SiO2 (P3121), α-quartz structure, in hydrostatic tension by RPBE (remark: not checked against measurements; the crystal gives way abruptly) → theoretical strength in hydrostatic tension at the first true-stress peak 27.1 GPa, average engineering linear strain at the stress maximum 15.2 %